DFT results

With HSE06 on r²SCAN geometries, we obtain for a Ga atom (bonded to 4 O at 1.77 to 1.90 Å) in amorphous InGaZnO4 with a low mass density of 5.24 g cm⁻³ (defect-free, quenched sample 2) (remark: such values missed their lab check; a learned potential made the glass) a C_Q(⁷¹Ga) of -25.2 MHz.
Calculations on a Ga atom (bonded to 4 O; 2.12 Å from the defect) at an O vacancy (charge +2; the missing O was bonded to 1 In and 2 Ga; nearest metals In at 1.8 Å, Ga at 2.1 Å, Ga at 2.9 Å, Zn at 3.2 Å and Ga at 3.3 Å) in amorphous indium gallium zinc oxide with an atomic ratio of In:Ga:Zn = 1:2:1 with LAK on r²SCAN geometries (remark: such values missed their lab check; a learned potential made the glass) yield a C_Q(⁷¹Ga) of 22.2 MHz.
With LAK on r²SCAN geometries, we obtain for a Ga atom (bonded to 4 O; 3.37 Å from the defect) at interstitial H (charge +1; as a hydroxyl; nearest metals Ga at 2.5 Å, In at 2.7 Å, Ga at 2.8 Å, In at 3.1 Å and Ga at 3.2 Å) in amorphous indium gallium zinc oxide with an atomic ratio of In:Ga:Zn = 1:4:1 (remark: such values missed their lab check; a learned potential made the glass) a C_Q(⁷¹Ga) of 11.9 MHz.
Calculations on a Ga atom (bonded to 5 O; to 4 O without the defect; 2.40 Å from the defect) at interstitial H (charge -1; as a hydroxyl; nearest metals Ga at 2.4 Å, Zn at 2.4 Å, Zn at 2.6 Å, Zn at 2.7 Å and Zn at 2.9 Å) in amorphous In-Ga-Zn oxide (In:Ga:Zn = 2:1:2) with HSE06 on r²SCAN geometries (remark: such values missed their lab check; a learned potential made the glass; metals trap two of the electrons, and in HSE06 such forms are almost never as stable as charge +1; includes a lasting rearrangement of the glass) yield a C_Q(⁷¹Ga) of 10.9 MHz.
With HSE06 on r²SCAN geometries, we obtain for a Ga atom (bonded to 4 O; 3.41 Å from the defect) at an O vacancy holding two H (charge +2; as one H on metal and a hydroxyl; the missing O was bonded to 1 In and 3 Zn; nearest metals In at 2.0 Å, Zn at 2.1 Å, Zn at 2.3 Å, Zn at 2.8 Å and Zn at 3.1 Å) in amorphous indium gallium zinc oxide with an atomic ratio of In:Ga:Zn = 3:1:1 (remark: such values missed their lab check; a learned potential made the glass) a C_Q(⁷¹Ga) of -22.2 MHz.
With r²SCAN, we obtain for a Ga atom (bonded to 5 O; to 4 O without the defect; 3.31 Å from the defect) at interstitial H (charge -1; as H on metal; nearest metals Ga at 1.6 Å, Ga at 2.2 Å, Ga at 2.5 Å, Ga at 2.6 Å and Ga at 3.2 Å) in am-Ga2O3 (remark: such values missed their lab check; a learned potential made the glass; usually not the lowest form at this charge; includes a lasting rearrangement of the glass) a C_Q(⁷¹Ga) of -14.6 MHz and an asymmetry parameter η of the electric field gradient tensor of 0.54.
Calculations on a Ga atom (bonded to 4 O at 1.82 to 1.90 Å) (the lower in coupling of 2 such) in amorphous indium gallium zinc oxide with an atomic ratio of In:Ga:Zn = 1:3:2 (defect-free, quenched sample 1) with r²SCAN with semicore states (remark: such values missed their lab check; a learned potential made the glass) yield a C_Q(⁷¹Ga) of -17.4 MHz.
With LAK on r²SCAN geometries, we obtain for a Ga atom (with a share of the trapped electrons; neighbours O at 1.83, 1.88 and 2.03 Å; nearest metal In at 2.70 Å; 2.69 Å from the defect) at an O vacancy holding one H (charge -1; as H on metal; the missing O was bonded to 1 In and 2 Ga; nearest metals Ga at 1.8 Å, In at 2.0 Å, Ga at 2.7 Å, Ga at 3.0 Å and Ga at 3.5 Å) in a-InGaO (In:Ga = 3:1) (remark: such values missed their lab check; a learned potential made the glass; it may ionize in a larger cell; metals trap two of the electrons, and in HSE06 such forms are almost never as stable as charge +1) a C_Q(⁷¹Ga) of 23.6 MHz and an asymmetry parameter η of the electric field gradient tensor of 0.32.
Calculations on a Ga atom (bonded to 4 O; 3.61 Å from the defect) at interstitial H (charge -1; as H on metal; nearest metals In at 1.8 Å, In at 2.1 Å, Ga at 3.3 Å, Zn at 3.4 Å and In at 3.6 Å) in amorphous In-Ga-Zn oxide (In:Ga:Zn = 2:2:1) with LAK on r²SCAN geometries (remark: such values missed their lab check; a learned potential made the glass; usually not the lowest form at this charge; the sign means little, as η is near 1) yield a C_Q(⁷¹Ga) of 13.9 MHz.
Calculations on a Ga atom (bonded to 4 O; 3.54 Å from the defect) at interstitial H (charge -1; as H on metal; nearest metals In at 1.9 Å, In at 2.0 Å, Ga at 2.6 Å, In at 2.9 Å and Ga at 3.4 Å) in a-InGaO (In:Ga = 1:1) with HSE06 on r²SCAN geometries (remark: such values missed their lab check; a learned potential made the glass; usually not the lowest form at this charge; includes a lasting rearrangement of the glass) yield a C_Q(⁷¹Ga) of 27.5 MHz.
Calculations on a Ga atom (neighbours O at 1.92, 1.97, 2.00, 2.00 and 2.05 Å; H at 1.78 Å; nearest metal In at 3.01 Å; 1.78 Å from the defect) at interstitial H (charge -1; as H on metal; nearest metals Ga at 1.8 Å, In at 2.0 Å, Ga at 2.8 Å, Ga at 3.0 Å and Ga at 3.2 Å) in amorphous indium gallium zinc oxide with an atomic ratio of In:Ga:Zn = 2:3:1 with HSE06 on r²SCAN geometries (remark: such values missed their lab check; a learned potential made the glass; usually not the lowest form at this charge) yield a C_Q(⁷¹Ga) of -10.2 MHz and an asymmetry parameter η of the electric field gradient tensor of 0.40.
Calculations on a Ga atom (bonded to 4 O; 3.61 Å from the defect) at an O vacancy holding two H (charge 0; as two H on metals; the missing O was bonded to 1 In and 2 Zn; nearest metals Zn at 2.2 Å, In at 2.2 Å, Zn at 2.4 Å, In at 2.9 Å and Zn at 3.2 Å) in amorphous In-Ga-Zn oxide (In:Ga:Zn = 2:1:3) with HSE06 on r²SCAN geometries (remark: such values missed their lab check; a learned potential made the glass) yield a C_Q(⁷¹Ga) of 13.8 MHz.